Calculated properties

Formula & System & Functional & Remark & Reaction barrier [eV] & ΔE‡_rev (adsorbed products) [eV] & Overall activation energy, largest rise from any state to a later one, with desorption included [eV] \\
\hline
H/Si(111) surface, H-covered everywhere but the reaction site & reaction Cl* + H* → HCl(g) (recombinative desorption) at two neighbouring top atoms (Si-Cl and Ge-H), A = 1.15 nm² per surface cell & RPBE//r2SCAN+rVV10 & r2SCAN+rVV10 missed its lab check on barriers; a state with two lone dangling bonds may have a lower, spin-polarized form; the saddle may be that of another motion & 2.40 & 0.03 & 2.45 \\